Simulation summary

D024 TiPt3 [P63/mmc, No. 194], silicon-for-platinum substitution (SiPt) (site 2 of 2), 1 in every 24 substituted | r²SCAN-L | density of states within about 0.4 eV of the Fermi level 0.656 states/eV per atom
ordered BiOBr0.5I0.5 [P4mm, No. 99], freestanding sheet, N = 2 layers | r²SCAN+D3(BJ) | mean distance to the nearest neighbour 2.646 Å | height between the outermost atoms 14.73 Å | mean spacing of the layers 8.815 Å
cadmium indium oxide CdIn2O4 [I41/amd, No. 141], calcium-for-cadmium substitution (CaCd), 1 in every 4 substituted | GGA-PBEsol | substitution energy -3.9 eV
Co3Pt2Al, (110) film, about 8 Å thick ({110} on the underlying tetragonal axes), with Ti for the outermost Al | GGA-PBEsol | net magnetic moment 0.7 μB/atom
ordered Pt3Ge1.5Si0.5 [C2/m, No. 12], neutral vacancy on the platinum sublattice (VPt) (next to 3 Ge, 4 Pt and 2 Si), 30-atom supercell, referenced to the pure elements | BEEF-vdW (remark: doubtful: it includes the strain energy of another functional's geometry) | formation energy 0.6 eV
Rb2SbSnH [P21/m, No. 11] | GGA-PBEsol | mean electron effective mass 0.15 m_e
Sr3CoC3P2N [Pm, No. 6] | r²SCAN+rVV10 | formation energy -0.5 eV/atom
ordered Zr0.5Ti0.5WSi4 [C222, No. 21], neutral antisite zirconium on the tungsten sublattice (ZrW), periodic cell with 24 atoms | GGA-PBEsol | density of states within about 0.4 eV of the Fermi level 0.323 states/eV per atom
MnGeSe4 [P2/m, No. 10], freestanding sheet, N = 2 layers | DFT-LDA | work function 5.7 eV
WGe2 [I4/mmm], Au substituting for W, 1 in 9 | r²SCAN+SOC | substitution energy 2.4 eV
TiPt2S2Se4 [P-3m1, No. 164], neutral antisite titanium on the platinum sublattice (TiPt), periodic cell with 36 atoms | r²SCAN+D3(BJ) (remark: doubtful: the average over energy may be far from the value at the Fermi level itself, and can even change the other way) | density of states within about 0.4 eV of the Fermi level 0.332 states/eV per atom
copper germanide Cu3Ge [Pm-3m, No. 221] | GGA-PBEsol | formation energy 0.0 eV/atom
VSnS2Se2 [P-3m1, No. 164], gallium-for-vanadium substitution (Ga_V), 1 in every 4 substituted | HSE06 hybrid DFT | density of states within about 0.4 eV of the Fermi level 0.201 states/eV per atom | spin polarisation near the Fermi level 48.28 % | net spin moment of the cell 2.595 μB | largest spin moment on one atom 1.288 μB
bismuth gallium tin telluride BiGaSnTe [R3m, No. 160], neutral vacancy on the bismuth sublattice (VBi), 28-atom supercell, referenced to the pure elements | rVV10 | formation energy 0.5 eV
SrNiCu2 intermetallic [R3m, No. 160], neutral vacancy on the strontium sublattice (VSr), 32-atom supercell, referenced to the pure elements | r2SCAN meta-GGA | formation energy 2.7 eV
barium silver germanide BaAg2Ge2 [Fmmm, No. 69] | HSE06 hybrid DFT | theoretical band gap 0.0 eV